Simulation summary

formula, symmetry, case, functional, volume [Å³ per atom]
C15 ScAl2, Fd-3m, +4.5% biaxial strain in the (001) plane, LDA, 18.6
IrCu2Al, P4/mmm, -, MACE-MPA-0 (machine-learned potential), 13.0